r²SCAN+rVV10 predicts that TeSe2 (Ama2, #40) has a ρ_calc of 4.70 g/cm³, a decomposition energy ΔE_d (compound minus competing phases) of 52 meV atom⁻¹ and a crystal binding energy relative to isolated atoms of 2.60 eV atom⁻¹.
r²SCAN+rVV10 gives Ta2O4Se (I4_1/amd, #141) (NSP calculation) a ρ_calc of 8.50 g/cm³ and a crystal binding energy relative to isolated atoms of 7.07 eV atom⁻¹.
r²SCAN+rVV10 gives W3Se5S5 (P1) a ρ_calc of 6.45 g/cm³, a decomposition energy ΔE_d (compound minus competing phases) of 16 meV atom⁻¹ and a crystal binding energy relative to isolated atoms of 4.74 eV atom⁻¹.
r2SCAN meta-GGA gives K2NaMnH6 (Fm-3m, #225) a ρ_calc of 1.98 g/cm³, a decomposition energy ΔE_d (compound minus competing phases) of 4 meV atom⁻¹, a crystal binding energy relative to isolated atoms of 2.23 eV atom⁻¹ and a density of states at the Fermi energy of 0.16 per eV per atom.
r2SCAN meta-GGA gives LaMnFeCrN4 (P3_1, #144) (NSP calculation) a ρ_calc of 6.44 g/cm³, a crystal binding energy relative to isolated atoms of 4.80 eV atom⁻¹ and a density of states at the Fermi energy of 0.819 per eV per atom.
r2SCAN meta-GGA gives Ba2InF7 (C2/c, #15) a ρ_calc of 5.26 g/cm³, a decomposition energy ΔE_d (compound minus competing phases) of 54 meV atom⁻¹ and a crystal binding energy relative to isolated atoms of 4.90 eV atom⁻¹.
r²SCAN+rVV10 predicts that CaAgAs (Pnma) has a ρ_calc of 5.84 g/cm³, a decomposition energy ΔE_d (compound minus competing phases) of 15 meV atom⁻¹ and a crystal binding energy relative to isolated atoms of 3.71 eV atom⁻¹.
r²SCAN+rVV10 predicts that MoO3(SeO2)(NO2) (I4cm, #108) has a ρ_calc of 3.40 g/cm³, a decomposition energy ΔE_d (compound minus competing phases) of 210 meV atom⁻¹, a crystal binding energy relative to isolated atoms of 4.27 eV atom⁻¹ and a density of states at the Fermi energy of 0.27 per eV per atom.